DFT results

TiAu2(101) surface in I4/mmm, 9.5 Å thick film by r²SCAN+D3(BJ)-ATM => electronic density of states near the Fermi level (within about 0.2 eV) 0.649 states/eV per atom, near-EF spin polarization 12.50 %, maximum local spin moment 0.775 Bohr magnetons